DFT results

* ordered ScSb0.5P0.5 (P6_3/mmc): r2SCAN+rVV10 bulk modulus 87 GPa